Simulation summary

According to revTPSS, Ti2TaVSi4 [Pmmm] has a near-Fermi-level density of states (DOS, window half-width ≈ 0.2 eV) of 0.532 states/eV per atom.